Simulation summary

With rVV10, we obtain for Bi2PbS4 in R-3m (remark: without LO-TO splitting) a highest zone-center phonon of 243 cm-1.
Calculations on Ni2PtFe6 in C2/m with DFT (PBEsol) (remark: without LO-TO splitting) yield a highest zone-center phonon of 289 cm-1.